Calculated properties

According to r2SCAN, Pt3Au (P4/mmm) has an enthalpy of formation of 0.04 eV atom⁻¹.
According to HSE06, a neutral C-on-N antisite in Nb2CN (Cmc21) (32-atom cell) has an average DOS within approximately ±0.4 eV of the Fermi level of 0.449 states/eV per atom.
At the PBEsol level, Mn substituting for Cu in CuInTe2 (I-42d) (1 in 10) (remark: doubtful: the moment doesn't fit the electron count, so bands are partly filled on this k-mesh) shows a net spin magnetic moment per cell of 4.558 μB and a highest spin magnetic moment among all atomic sites of 4.093 μB.
According to PET-MAD-S 1.6 (machine-learned potential), In3PSb2 (P-3m1) has an elastic stiffness coefficient c44 of 36.81 GPa, a Hill-averaged Poisson ratio of 0.323, a polycrystalline longitudinal sound velocity of 3.631 km s⁻¹, an isotropic aggregate VS of 1.859 km s⁻¹ and a θD^el of 210.5 K.
According to HSE06, an antimony-on-molybdenum substitution in TiV2MoN4 (P3m1) (on 1 of 4 sublattice sites) has an average DOS within approximately ±0.4 eV of the Fermi level of 0.271 states/eV per atom.
According to HSE12, Sc3PtGa2Al3(10-10) surface (P-62m) (5.8 Å thin film) (remark: doubtful: it includes the strain energy of another functional's geometry) has a surface energy σ of 1.90 J/m2.
According to optB88-vdW, a sheet of YGaI (P-3m1) (1 layer) has an IP of 4.09 eV.
At the r²SCAN+D3(BJ) level, a silicon-on-phosphorus substitution in SnP2O6F2 (P-3) (on 1 of 6 sublattice sites) shows a lattice constant a of 5.058 Å, a c of 6.618 Å, a ⟨dNN⟩ (dopant site, 4-fold coordination) of 1.599 Å and an atomic volume change ΔΩ/Ω0 of 1.414 %.